Computed values

## Ba1 O6 Rh1 S1 (space group P312), +1.5% shear strain between [0001] and [11-20]
N12 results
density of states within about 0.2 eV of the Fermi energy: 0.420 states/eV per atom
spin polarization around the Fermi energy: -66.66 %
largest local spin magnetic moment μ_spin: 0.485 μ_B

## HfFe4Al8 (space group I4/mmm)
GGA-PBEsol results
mean atomic volume: 13.7 Å^3/atom

## Ag2 Cd1 S1 Te1 (space group P3m1)
GGA-PBEsol results
C11: 72.60 GPa
C12: 69.54 GPa
C13: 46.97 GPa
C33: 78.45 GPa
C44: 5.68 GPa

## double perovskite LiLa2RuO6
WC results
net magnetization: 0.30 μ_B/atom

## HfCrNb2C4 (hafnium chromium niobium carbide) (space group C2/m), spins alternating (001) planes
GGA-PBEsol results
net magnetization: 0.00 μ_B/atom

## Sc4 Se5 Te1 (space group C2)
GW (G0W0@HSE06) results
calculated lowest direct band-gap energy E_dir: 2.267 eV
optical transition energy (median): 4.854 eV

## Ag2 Si1 Te3 (space group Imm2), +1.5% uniaxial strain along [100]
PET-MAD-S 1.6 (machine-learned potential) results
strain energy: 0.458 meV/atom
uniaxial stress (+ tensile, − compressive): 0.377 GPa

## Al4 As4 Ga1 Sb1 (space group Imm2), +1.5% biaxial strain in the (001) plane, other dimensions held
SCAN results
calculated E_gap: 1.11 eV